compound  system  theory  remark  ΔE_B(Al 2p3/2) relative to the substrate line [eV]
amorphous Al2O3 surface at a coverage of 7.2 F atoms per nm²  surface Al atom (bonded to 2 F and 3 O, and to Cl of the adsorbate; 3.3 Å below the adsorbate-free surface's top heavy atom) beside intact adsorbed TiCl4, areal coverage of 0.90 per square nanometer  HSE06 ΔSCF on r2SCAN+rVV10 geometries  its lab check passed, but had no case like this; one small patch, and a learned potential made the glass; the surface is metastable, as it has a lower form; partly dissociated, with a bond stretched by over 18%; a bond of the surface opens  0.47